1. Mo3Re2S7Te3 in Cm, neutral point defect V_S (site 4 of 7), supercell of 30 atoms: r2SCAN meta-GGA calculated gap between filled and empty levels 0.000 eV
2. Al3Ga3N2P4 in Pm, neutral point defect V_Al (site 1 of 3), supercell of 24 atoms: r2SCAN meta-GGA (remark: doubtful: the moment doesn't fit the electron count, so bands are partly filled on this k-mesh) calculated gap between filled and empty levels 0.000 eV
3. MoS2Te2W in P-3m1, neutral point defect S_W, supercell of 48 atoms: MS1 calculated gap between filled and empty levels 0.000 eV
4. Sr4Ti3O10 in I4/mmm, Y substituting for Sr (9-fold site), 25% Y: r²SCAN+rVV10 calculated gap between filled and empty levels 0.000 eV